Computed values

## neutral Nb atom interacting with a neutral Sb atom in vacuum, lowest-lying state found, taken as positive with the positive pole at Sb
scalar-relativistic r2SCAN results
electric dipole moment at an internuclear distance of 0.35 Å: -4.03 D
electric dipole moment at an internuclear distance of 0.4 Å: -1.37 D
electric dipole moment at an internuclear distance of 0.45 Å: -2.45 D
electric dipole moment at an internuclear distance of 0.5 Å: -3.66 D
electric dipole moment at an internuclear distance of 0.6 Å: -4.94 D
electric dipole moment at an internuclear distance of 0.7 Å: -4.47 D